DFT results

dissociation of adsorbed CH$_{3}$OH into adsorbed CH$_{3}$O and H on CH$_{3}$-precovered Ru(0001) (5.9 CH$_{3}$ per nm²), 1.02 nm² surface supercell / optB88-vdW//rev-vdW-DF2 (remark: the same calculation in rev-vdW-DF2 missed its lab check on clean surfaces' barriers; any barrier to entering the layer is left out) / transition-state level on the energy profile, with the gas-phase reactant as zero -0.05 eV